First-principles data

1. 3C-SiC [F-43m], As on Si's site, charge +1, no free-carrier scattering, 1e20 defects/cm³: r2SCAN + T-matrix and Boltzmann transport (remark: this method missed its lab check on dopants that give free carriers) average defect scattering rate of 2 THz phonons from mass contrast alone 0.21 ns⁻¹, average defect scattering rate of 3 THz phonons from mass contrast alone 1.4 ns⁻¹, average defect scattering rate of 4 THz phonons from mass contrast alone 6.4 ns⁻¹, average defect scattering rate of 6 THz phonons from mass contrast alone 120 ns⁻¹, average defect scattering rate of 8 THz phonons from mass contrast alone 120 ns⁻¹, average defect scattering rate of 12 THz phonons from mass contrast alone 51 ns⁻¹